Simulation summary

Formula, Symmetry, Method, Mixing enthalpy with respect to C2/m Pb4S3Te and C2/m Pb4Se3Te [meV per atom]
monoclinic Pb4SeS2Te, C2/m, r²SCAN+rVV10+SOC, -1.797